Computed values

Sn3N4 (P6_3/m, no. 176), under 20 GPa pressure by r²SCAN → computed lowest direct band-gap energy E_dir 1.187 eV [measured: Sn3N4 (γ, spinel, Fd-3m) at ambient pressure: band gap = 1.6 eV (direct, approximate)]